Calculated properties

Within band alignment in G0W0 (on r2SCAN's bands), the (0001) trigonal Si9C9F surface [P-3m1] is found to have a G0W0 ionization potential of the most stable surface of 8.61 eV and an electron affinity from one-shot GW of 5.90 eV.

Within band alignment in G0W0 (on r2SCAN's bands), the (100) orthorhombic MgCO3 surface [Cmcm] (remark: about 0.7 eV more on a face of like energy) is found to have a G0W0 ionization potential of the most stable surface of 8.56 eV and a one-shot GW electron affinity at the most stable facet of 0.15 eV.

The (100) surface of γ-Ca2SiO4 [Pnma] was studied in band alignment in G0W0 (on r2SCAN's bands), where its G0W0 ionization potential of the most stable surface equals 6.57 eV and its one-shot GW electron affinity at the most stable facet equals -0.71 eV.

the (001) monoclinic Ba2SrBeO4 surface [P21/c] was studied in band alignment in G0W0 (on r2SCAN's bands) (remark: about 1.4 eV more on a face of like energy), where its G0W0 ionization potential of the most stable surface equals 3.42 eV and its electron affinity from one-shot GW equals -1.46 eV.

Within band alignment in G0W0 (on r2SCAN's bands), the (100) monoclinic Ba2BeAlO3N surface [C2/m] is found to have a G0W0 ionization potential of the most stable surface of 2.40 eV and an electron affinity from one-shot GW of -1.74 eV.

Within band alignment in G0W0 (on r2SCAN's bands), the (01-15) rhombohedral Ba3H2Si2O6 surface [R-3m] is found to have a G0W0 ionization potential of the most stable surface of 7.24 eV and a one-shot GW electron affinity at the most stable facet of 0.24 eV.

the (110) orthorhombic NaLi2Ba3Lu2YO9 surface [C2221] was studied in band alignment in G0W0 (on r2SCAN's bands) (remark: about 1.3 eV less on a face of like energy), where its G0W0 ionization potential of the most stable surface equals 4.54 eV and its electron affinity from one-shot GW equals -0.54 eV.

Within band alignment in G0W0 (on r2SCAN's bands), the (001) orthorhombic Ba6Al2TeO12 surface [Fmmm] is found to have a G0W0 ionization potential of the most stable surface of 4.28 eV and an electron affinity from one-shot GW of -0.45 eV.

the (001) monoclinic ordered Ba0.75Sr0.25O2 surface [C2/m] was studied in band alignment in G0W0 (on r2SCAN's bands) (remark: the crystal distorts in a learned potential), where its G0W0 ionization potential of the most stable surface equals 6.31 eV and its one-shot GW electron affinity at the most stable facet equals 1.37 eV.

The (010) surface of RbKLi2O2 [C2/m] was studied in band alignment in G0W0 (on r2SCAN's bands), where its G0W0 ionization potential of the most stable surface equals 3.32 eV and its electron affinity from one-shot GW equals -1.77 eV.

the (100) orthorhombic CsLiO surface [Cmce] was studied in band alignment in G0W0 (on r2SCAN's bands), where its G0W0 ionization potential of the most stable surface equals 3.08 eV and its electron affinity from one-shot GW equals -1.30 eV.

the (001) orthorhombic RbClO4 surface was studied in band alignment in G0W0 (on r2SCAN's bands), where its G0W0 ionization potential of the most stable surface equals 9.94 eV and its one-shot GW electron affinity at the most stable facet equals -0.20 eV.